Calculated properties

* ordered CsLiTe0.5Se0.5 [P4mm, No. 99]: r2SCAN+rVV10 shifted to the HSE06 gap ordinary refractive index at 589 nm 2.20, refractive index n in the crystallographic c direction at λ = 589 nm 2.18
* Br5Cs2OPa [I4mm, No. 107]: r2SCAN+rVV10 shifted to the HSE06 gap ordinary refractive index at 589 nm 1.82, refractive index n in the crystallographic c direction at λ = 589 nm 1.81